First-principles data

Compound  System  Functional  Remark  Alloy formation energy referenced to the corresponding Sc2SeTe2 and Sc2SeS2 sheets [meV per atom]
Sc6Se3Te4S2  2D slab  PET-OMAD-S+D3(BJ) (machine-learned potential)  doubtful: the cell and its end members may not have kept one structure  27.54
Sc6Se3TeS5  2D slab  GGA-PBE  doubtful: it includes the strain energy of another functional's geometry  1.057